First-principles data

With HSE06, we obtain for Sb$_{\mathrm{Sn}}$ in Ti$_2$SnO$_6$ [No. 162] a (1+/1−) thermodynamic transition level above the valence band edge of 3.06 eV and a (1+/1−) thermodynamic transition level below the conduction band edge of 0.41 eV. Calculations on the double perovskite LiLa$_2$SbO$_6$(10-1) surface (outermost layer O, subsurface O, from the bulk band edges) with HSE06 yield an electron affinity of 1.10 eV.